MnGa7Si8O28(010) (#1) by DFT (r2SCAN) => γ_surf 1.12 J/m2
Be8Sn7GeAs12P4 (P1), (100) surface by DFT (r2SCAN) (remark: may be polar) => γ_surf 0.96 J/m2
CoNiSi(100) (#62) by DFT (r2SCAN) => γ_surf 2.12 J/m2
CdIn4Sb4S (Cm), (20-1) surface by r2SCAN+rVV10 => γ_surf 0.63 J/m2
LiMg2Ga(311) (#225) by DFT (r2SCAN) => γ_surf 0.64 J/m2
AgAsSe2(11-23) (#166) by DFT (r2SCAN) => γ_surf 0.16 J/m2
BaTeS3(210) (#62) by r2SCAN+rVV10 => γ_surf 0.37 J/m2
Y8Sc18AlN27(20-21) (#156) by DFT (r2SCAN) (remark: may be polar) => γ_surf 1.63 J/m2